Calculated properties

With mBEEF, we obtain for SrLa3MgIn3 in R3m (remark: doubtful: it includes the strain energy of another functional's geometry) an energy of mixing from La4MgIn3 and Sr4MgIn3 in the R-3m structure of -2.957 meV/atom.